DFT results

[TM] Cs2Mn3Se4 in Ibam, neutral Mn vacancy (site 1 of 2), 36-atom cell (remark: not the ground state; doubtful): net magnetic moment of the simulation cell (spin only) = 35 μ_B, largest on-site spin moment = 4.307 μ_B
[SOGGA] orthorhombic Sb2Se3 (remark: doubtful: it includes the strain energy of another functional's geometry): E_f = -0.24 eV/atom; vs experimental value: formation enthalpy = -128.7 kJ/mol, or -0.26678 eV/atom (298.15 K)